Calculated properties

Formula, Symmetry, System, Method, Remark, Result
tetragonal Fe-Pt-Ni compound Fe3Pt2Ni3, P4mm, uniaxially strained by -4.5% along [110], MACE-MPA-0 (machine-learned potential), -, strain-induced change in total energy 24.42 meV per atom; uniaxial tensile stress (negative in compression) -14.82 GPa
monoclinic ordered Ge1.5Si1.5N4, Pm, (001) in-plane biaxial strain of +1.6%, PET-OMAD-S (machine-learned potential), -, strain-induced change in total energy 6.749 meV per atom; average in-plane stress (tensile positive) 5.860 GPa
monoclinic ordered In0.2Ga0.4Al0.4N, Cm, uniaxially strained by +2.4% along [001], PET-OMat-S (machine-learned potential), -, strain-induced change in total energy 3.445 meV per atom; uniaxial tensile stress (negative in compression) 3.948 GPa
orthorhombic ZrSi2O6, C222, (001) in-plane biaxial strain of +1.2%, DFT (PBEsol), -, strain-induced change in total energy 1.434 meV per atom; average in-plane stress (tensile positive) 1.164 GPa
cubic gallium oxide (Ga3O4), Fd-3m, "ε = +1.6% along [001], all other strain components zero", MACE-MPA-0 (machine-learned potential), -, strain-induced change in total energy 1.628 meV per atom; uniaxial tensile stress (negative in compression) 2.828 GPa
tin platinum selenide (SnPtSe4), -, "freestanding sheet, under an in-plane biaxial strain of +1.5%", optB88-vdW, -, strain-induced change in total energy 4.675 meV per atom; mean in-plane 2D stress (positive = tensile) 1.161 N/m
Ge2SSe, Pm, +3% biaxial strain in the (001) plane, DFT-LDA, -, strain-induced change in total energy 11.58 meV per atom; average in-plane stress (tensile positive) 2.786 GPa
hexagonal MoSSe, P-6m2, "ε = +1% along [0001], all other strain components zero", GFN1-xTB (tight binding), doubtful: it relaxed to a cell whose proportions differ from the given one's by over 8%, strain-induced change in total energy 0.467 meV per atom; uniaxial tensile stress (negative in compression) 0.722 GPa
FePdNi2, R3m, -1% uniaxial strain along [0001], EAM (force field), -, strain-induced change in total energy 0.826 meV per atom; uniaxial tensile stress (negative in compression) -2.168 GPa
tetragonal strontium ruthenium niobium oxide (Sr2RuNbO6), P4/mmm, (001) in-plane biaxial strain of +2%, MACE-MPA-0 (machine-learned potential), -, strain-induced change in total energy 8.792 meV per atom; average in-plane stress (tensile positive) 5.141 GPa
vacancy-ordered double perovskite cesium hexachlorostannate, Fm-3m, "(001) in-plane biaxial strain of +2%, no out-of-plane cell relaxation", PET-OMAD-S+D3(BJ) (machine-learned potential), -, strain-induced change in total energy 2.378 meV per atom; average in-plane stress (tensile positive) 0.629 GPa
PtSe2, -, "sheet, +2% uniaxial strain in its plane, at right angles to a shortest lattice vector", GFN1-xTB (tight binding), -, strain-induced change in total energy 2.304 meV per atom; 2D uniaxial stress σ (positive in tension) 0.929 N/m